Calculations on indium arsenide (F-43m) ((111)[11-2] shear test under a steady hydrostatic tensile preload of 2 GPa, otherwise free to deform, stress and strain zeroed after preloading) with r2SCAN meta-GGA (remark: on a k-mesh that may miss the band edges) yield a computed E_gap (shear strain = 38.5%) of 0.00 eV, a computed E_gap (shear strain = 42%) of 0.00 eV, a computed E_gap (shear strain = 45.5%) of 0.00 eV and a computed E_gap (shear strain = 49%) of 0.00 eV.